First-principles data

When rocksalt lanthanum monosulfide is calculated with rev-vdW-DF2, the calculated band-gap energy is 0.00 eV. In the lab, it shows a band gap of 0 eV (a metal, no gap).
When orthorhombic GeSiO4 (space group Cmmm, #65) (+0.5% biaxial strain in the (100) plane) is calculated with GW (G0W0 from PBEsol), the calculated band-gap energy is 4.91 eV.
We ran DFT (PBEsol) on monoclinic Hg4SeTe2S (space group Pm, #6) (Pm order with 46% unlike pairs) and found that its calculated band-gap energy is 0.00 eV.
We ran vdW-DF-cx on trigonal WMoN2 (space group P-3m1, #164) and found that its calculated band-gap energy is 0.00 eV.